Computed values

C12H15ClN2OS (P-1) / r2SCAN+rVV10 / quadrupole coupling size (S): 36.7 MHz / highest NQR line (S): 19.9 MHz / field gradient Vzz (Cl): 34.3 ×10²¹ V/m² / field gradient's asymmetry (Cl): 0.09 / quadrupole coupling size (Cl): 67.8 MHz / highest NQR line (Cl): 33.9 MHz
NbBiSrBaO6 (P222) / r2SCAN shifted to the HSE06 gap / refractive index at 589 nm (along a): 2.33 / refractive index at 589 nm (along b): 2.29 / refractive index at 589 nm (along c): 2.32
Cs2HgBrCl3 (Immm) / r2SCAN+rVV10 / distance to the next valence band: 0.46 eV
InNiMg2 (P6_3/mmc) / r²SCAN / width of hyperbolic range: 0.11 eV / mean interband ε2 from 800 to 2500 nm: 21
Nb12RhPt3 (Pmmm) / r²SCAN / nearest neighbours (Nb–Nb): 2.57 Å / nearest neighbours (Nb–Rh): 2.87 Å / nearest neighbours (Nb–Pt): 2.88 Å
PrSr2SbO6 (P2_1/c) / r2SCAN shifted to the HSE06 gap / refractive index at long wavelengths: 1.88 / electronic permittivity: 3.55 / refractive index at 589 nm: 1.91 / birefringence at long wavelengths: 0.014 / birefringence at 589 nm: 0.015 / Abbe number: 44
OsURbO6 (Imma) / r²SCAN / electrons per atom (filled shells, Rb 4p): 6.0 / band centre from the valence band top (filled shells, Rb 4p): -10.80 eV / electrons per atom (filled shells, U 6d): 1.7 / band centre from the valence band top (filled shells, U 6d): -4.67 eV / electrons per atom (filled shells, U 5f): 2.5 / band centre from the valence band top (filled shells, U 5f): -3.18 eV
In4Ti2Hf3 (C2/m) / r²SCAN / nearest neighbours (Ti–In): 2.97 Å / nearest neighbours (Hf–In): 3.02 Å / nearest neighbours (Hf–Ti): 3.02 Å
Rb4LaNd3Se8 (R-3m) / r2SCAN+rVV10 / distance to the next valence band: 0.00 eV
LiGeSbF6 (P3) / r2SCAN+rVV10 shifted to the HSE06 gap / refractive index at 589 nm (across c): 1.72 / refractive index at 589 nm (along c): 1.64
Ba2CsI5 (Immm) / HSE06 / computed least direct gap: 4.17 eV / computed band gap with spin-orbit coupling: 3.81 eV / computed least direct gap with spin-orbit coupling: 3.91 eV
ZrHfLi2O2N2 (P4/mmm) / r²SCAN / computed band gap: 0.14 eV